First-principles data

SevenNet-0 (machine-learned potential) gives Au1 H6 Ta1 (space group R$\bar{3}$m) (remark: doubtful: it relaxed to a cell whose proportions differ from the given one's by over 8%) a lowest optical phonon at the zone centre (negative if imaginary) of -1052 cm⁻¹. vdW-DF gives F1 H4 Na5 (space group R$\bar{3}$m) ((0001) biaxial strain, ε = +1%) a hole mass (harmonic mean over directions) of 2.529 m_e, an energy relative to the unstrained cell of 0.569 meV/atom and a mean in-plane stress, positive in tension of 0.626 GPa. LDA+U+SOC gives Lu1 N1 Sc2 Zn1 (space group P4/mmm) a density of states within about 0.2 eV of the Fermi level of 0.881 states/eV per atom. r²SCAN gives Cr1 Pt5 (space group P4/mmm) a density of states within about 0.2 eV of the Fermi level of 1.084 states/eV per atom, a spin polarisation near the Fermi level of 40.89 % and a largest spin moment on one atom of 2.909 μB.